Simulation summary

compound	symmetry	system	theory	remark	substitutional energy [eV]
Ba2LaTaO6	R-3	Y substituting for Ba, 1 in 8	r2SCAN+rVV10+SOC	-	1.36
B1 PbTe	-	vanadium on the Pb site, 1 in 16	r2SCAN+rVV10	-	0.59
SrRuO3	I4/mcm	Zr substituting for Sr, 1 in 8	HSE06	doubtful: it includes the strain energy of another functional's geometry	-1.22
trigonal tantalum silicide (TaSi₂)	No. 151	Ti on the Si site, 1 in 18	HSE06	-	0.92
orthorhombic Ca₂Pt₃InGa₄ intermetallic	No. 21	Ge on the Ga site (site 1 of 3), 1 in 12	optB88-vdW	doubtful: it includes the strain energy of another functional's geometry	0.44
orthorhombic Al3 As1 B1 P3	No. 25	Sb on the As site, 1 in 4	HSE06	doubtful: it includes the strain energy of another functional's geometry	1.45
tetragonal W₂RuNi intermetallic	No. 123	Cu on the Ni site, 1 in 8	r2SCAN	-	0.64
rhombohedral barium thallium sulfide (BaTl₂S₂)	No. 166	In on the Tl site, 1 in 14	BEEF-vdW	doubtful: it includes the strain energy of another functional's geometry	0.16